DFT results

According to DFT (r2SCAN), Sc3FeS6 (R-3) has a magnetic moment of 0.50 Bohr magnetons per atom. At the DFT (LDA) level, cubic Mn$_{3}$Si (Fm$\bar{3}$m) shows a magnetic moment of 0.34 Bohr magnetons per atom. According to mBEEF, CeZnPO (R-3m) (+0.75% biaxial strain in the (10-10) plane) has a magnetic moment of 0.25 Bohr magnetons per atom. At the WC level, Ni7Pd2 (P-62m) shows a magnetic moment of 0.58 Bohr magnetons per atom. At the DFT-PBEsol level, hexagonal Co$_{2}$BaGe (P6$_{3}$/mmc) (at 6 gigapascals) (remark: doubtful) shows a magnetic moment of 0.29 Bohr magnetons per atom. According to r²SCAN+rVV10, trigonal Mn$_{2}$TiSe$_{6}$ (P$\bar{3}$m1) (at 3 gigapascals) has a magnetic moment of 0.67 Bohr magnetons per atom. According to DFT (r2SCAN), tetragonal Fe$_{5}$Pt$_{4}$Mn (P4/m) has a magnetic moment of 2.11 Bohr magnetons per atom. At the hybrid DFT (HSE06) level, trigonal CoTaBaO$_{6}$ (P312) (lattice parameters set to BaTaRhO$_{6}$ values) shows a magnetic moment of 0.22 Bohr magnetons per atom.